D019 Ni<sub>3</sub>Sn, -2% uniaxial strain along [0001] by PBEsol+DMFT => largest long-lived d-shell local moment in the paramagnetic state 0.084 μB, largest instantaneous d-shell magnetic moment 0.983 μB, ratio of the quasiparticle effective mass to the band mass 1.500
SnBiTe3 (space group P21/m) by rev-vdW-DF2 => calculated VBM–CBM gap 0.00 eV
Co<sub>5</sub>Ni<sub>2</sub>Si<sub>2</sub>Ge<sub>2</sub> (space group #156) by revTPSS (remark: doubtful: it includes the strain energy of another functional's geometry) => E<sub>f</sub> -0.34 eV atom⁻¹
MnTiSb<sub>2</sub> (space group #164) by DFT-HSE06 => calculated VBM–CBM gap 0.00 eV
ZrSn3SSe7 (space group P3m1) by MVS => effective mass of electrons 0.53 m0
W<sub>2</sub>Mo<sub>2</sub>P<sub>5</sub>As<sub>3</sub> (space group #8), at 1.5 GPa by DFT-r2SCAN => a 15.27 angstrom, lattice constant b 3.205 angstrom, c lattice constant 10.19 angstrom, theoretical density 8.385 g cm⁻³, ⟨d<sub>NN</sub>⟩ 2.326 angstrom, minimum first-shell distance around As 2.256 angstrom
C2Cl3N (space group Cmc21), at 3 GPa by GW (G0W0@HSE06) => calculated VBM–CBM gap 7.89 eV
C5H8F4N2O (space group C2/c), at 1 GPa by DD-RSH-CAM => calculated VBM–CBM gap 9.91 eV